Simulation summary

Co substituting for Si at the coincidence interface of Si-terminated CoSi2(111) with bcc Ta(110), one antisite atom per 1.22 nm², matched at 5:8 surface cells, rotated by 24.7°, Ta strained by 0.5% and -1.5% by r2SCAN (remark: not checked against measurements; an idealized interface, with no sites tried inside the Ta; the conductor would break within itself first) → ΔE$_{seg}$^s, bulk CoSi$_{2}$ substitutional site → CoSi$_{2}$ fracture surface, antisite atom (negative if segregation is favored) -0.99 eV
Si substituting for Co at the coincidence interface of Si-terminated CoSi2(111) with Ta-terminated WC-type TaN(0001), one antisite atom per 0.86 nm², matched at 7:12 surface cells, rotated by 10.9°, TaN strained by -2.2% and -2.2% by r2SCAN (remark: not checked against measurements; an idealized interface, with no sites tried inside the TaN; the conductor would break within itself first) → ΔE$_{seg}$^s, bulk CoSi$_{2}$ substitutional site → CoSi$_{2}$ fracture surface, antisite atom (negative if segregation is favored) -1.42 eV